First-principles data

formula; system; theory; remark; result
pair of neutral Sc and Sr atoms in vacuum; most stable electronic state found, E = 0 for the dissociated atoms; scalar-relativistic r2SCAN; not checked against measurements; "interaction energy (1.2 Å apart) 61.56 eV; interaction energy (1.3 Å apart) 41.92 eV; interaction energy (1.4 Å apart) 28.70 eV; interaction energy (1.5 Å apart) 19.66 eV; interaction energy (1.6 Å apart) 13.43 eV; interaction energy (1.8 Å apart) 6.248 eV"
pair of neutral Sr and Hg atoms in vacuum; most stable electronic state found, E = 0 for the dissociated atoms; scalar-relativistic LDA; not checked against measurements; "interaction energy (0.8 Å apart) 679.2 eV; interaction energy (0.9 Å apart) 416.6 eV; interaction energy (1 Å apart) 260.9 eV; interaction energy (1.1 Å apart) 167.4 eV; interaction energy (1.2 Å apart) 109.8 eV; interaction energy (1.3 Å apart) 73.35 eV"
pair of neutral H and Sr atoms in vacuum; most stable electronic state found, E = 0 for the dissociated atoms; scalar-relativistic CCSD(T); not checked against measurements; "interaction energy (1.3 Å apart) 3.280 eV; interaction energy (1.4 Å apart) 1.745 eV; interaction energy (1.5 Å apart) 0.610 eV; interaction energy (1.6 Å apart) -0.217 eV"
pair of neutral Cr and Ba atoms in vacuum; most stable electronic state found, E = 0 for the dissociated atoms; scalar-relativistic MP2; not checked against measurements; "interaction energy (2 Å apart) 3.231 eV; interaction energy (2.2 Å apart) 2.191 eV; interaction energy (2.4 Å apart) 1.189 eV; interaction energy (2.6 Å apart) 0.489 eV; interaction energy (2.8 Å apart) 0.053 eV"